Computed values

La7PCl12 [R-3] by r2SCAN+rVV10 -> mean electron effective mass 1.20 electron masses
Nb4AgGaC2 [P-6m2] by r2SCAN -> states at the Fermi level per eV per atom of its element (Nb 4d) 0.71, states at the Fermi level per eV per atom of its element (Ag 4d) 0.14, states at the Fermi level per eV per atom of its element (Ga 4s) 0.006, states at the Fermi level per eV per atom of its element (Ga 4p) 0.099, states at the Fermi level per eV per atom of its element (C 2p) 0.066
NaCaYH6 [P-6] by r2SCAN -> bulk over shear modulus 1.30, longitudinal sound speed 6.21 km/s, transverse sound speed 3.83 km/s, mean sound speed 4.22 km/s, Debye temperature 560 K, minimum lattice thermal conductivity 1.5 W/(m K)
LaCoIr [C2/m] by r2SCAN -> bulk modulus 129 GPa